LC-ωPBE-D3(BJ)/SMD//B3LYP-D4 with no outer waters predicts that the aqueous conversion of [In(C3H6NO2)(H2O)4]²⁺ (octahedral, singlet, ligand bound by 1 amine N and 1 carboxyl O) to [In(C3H7NO2)(OH)(H2O)5]²⁺ (pentagonal bipyramidal, singlet, ligand bound by 1 carboxyl O, protonated at amine N) (balanced by liquid water; ligand, in any protonation state: L-alaninate) (remark: not checked against measurements) has a standard Gibbs energy change at 25 °C of 39.7 kJ/mol.